Compound  Case  Theory  Remark  Number of contacts per unit area between film Sc and electrode Mo atoms [per nm²]  Minimum Sc(film)–Mo(electrode) interatomic distance d_min [Å]  avg. contact length, film Sc to electrode Mo [Å]
wurtzite-phase Al0.67Sc0.33N(0001) layer between two molybdenum (110) contacts held at the same potential  8 cation planes thick, ordered alloy with zigzag chains of the rarer cation, bcc Mo strained to fit the film, abrupt single-domain model, with 1/3 H added for each outermost cation at its top interface, polarized away from the top interface, at the interface that the polarization points toward  r2SCAN+rVV10  not checked against measurements  16.9  2.78  3.47